Crystal; Case; Functional; Remark; Result
hydroxylated monoclinic HfO2(-111), with 2.3 terminal OH and 2.3 bridging OH per nm²; "surface O atom (bonded to 2 Hf, and to Hf of the adsorbate; 0.6 Å below the adsorbate-free surface's top heavy atom) beside the adsorbed product of the step O-HfBr3* + H2O → O-HfBr2(OH)* + HBr (earlier: HfBr4 binds at O-H and loses Br as HBr), coverage 0.76 per nm²"; PBEsol ΔSCF on r2SCAN+rVV10 geometries; "its lab check passed, but had no case like this; the product may have lower forms"; "core-level O 1s binding energy (from the vacuum level of the adsorbate-free surface, calibrated to one measured line) 535.45 eV; core-level O 1s binding-energy shift (relative to the substrate's own line) 0.10 eV"
amorphous-phase AlOF; reaction Al(OCH3)* + F* + CH3OH(g) → Al(OCH3)2* + HF(g) at a top Al atom (originally bonded to 4 F and 2 O), in a rebuilt form of the surface, 1.39 nm² cell; HSE06-D3(BJ)//r2SCAN+rVV10; "not checked against measurements; one site of one small amorphous model"; reaction energy of the ligand's uptake 0.09 eV
polar Pca2₁ ZrO2 with cation-site Nb and anion-site N fractions of 3.12% and 1.56% respectively; stress-free, one quasi-random Zr31NbO63N cell, uniform polarization reversal through the tetragonal structure; LDA; not checked against measurements; "switching barrier 38.3 meV per formula unit; energy of the reversed state relative to the start, with the dopants left in place -0.8 meV per formula unit; spontaneous polarization (half the charge switched along c) 56.3 μC/cm²"
amorphous 3:1:2 indium-gallium-zinc oxide; "O atom (of a hydroxyl; neighbours In at 2.20 Å (which has 6 O), In at 2.20 Å (4 O), In at 2.25 Å (6 O); H at 0.999 Å; 1.0 Å from the defect) at an O vacancy holding two H (charge +2; as one H on metal and a hydroxyl; the missing O was bonded to 2 In, 1 Ga and 1 Zn; nearest metals In at 2.0 Å, In at 2.2 Å, Ga at 2.2 Å, Zn at 2.9 Å and Ga at 3.4 Å)"; HSE06 ΔSCF on r2SCAN geometries; "a learned potential made the glass; without the cell's charged background, about 0.2 eV higher per unit of positive charge"; core-level O 1s binding-energy shift (relative to its element's mean in the defect-free film) 1.25 eV